- K4Y3ThS8 (space group R-3m): r2SCAN+rVV10 d_NN(Y–S) 2.77 angstrom, d_NN(Th–S) 2.81 angstrom, d_NN(K–S) 3.14 angstrom
- Sn5Sb4Te (space group No. 71): r2SCAN+rVV10 ρλ along the worst axis 13.0 ×10⁻¹⁶ Ω m²
- ordered Ba3Sb0.5P1.5 (space group No. 11): r2SCAN+rVV10 electric field gradient V_zz at Sb -3.47 ×10²¹ V/m², Sb-site field-gradient asymmetry parameter 0.38, size of the Sb NMR quadrupolar coupling C_Q 45.6 MHz, highest zero-field quadrupole resonance frequency of the Sb nuclei 13.3 MHz
- C12H12N4O3 (space group No. 2): r2SCAN+rVV10 elastic constant C24 -4.2 GPa, elastic constant C25 1.6 GPa, elastic constant C26 -8.2 GPa, elastic constant C34 -2.5 GPa, elastic constant C35 7.8 GPa, elastic constant C36 -2.0 GPa
- Y5Ni2Si (space group I4/mcm): r2SCAN meta-GGA ρλ along the worst axis 27.6 ×10⁻¹⁶ Ω m²
- ordered Sr0.25Ca0.75Sn3 (space group No. 123): r2SCAN meta-GGA (remark: metallic, and in good metals electrons carry most of the heat) Pugh's ductility index (B/G) 1.84, v_l 3.65 km s⁻¹, S-wave velocity V_S 2.05 km s⁻¹, mean sound speed 2.28 km s⁻¹, Debye temperature θ_D 226 K, κ_min 0.48 W/(m K)
- V5Pt (space group C2/m): r2SCAN meta-GGA E_form -0.32 eV/atom
- Pd3Cu6Au (space group No. 11): r2SCAN meta-GGA DOS at the Fermi level (SOC included) 0.30 per eV per atom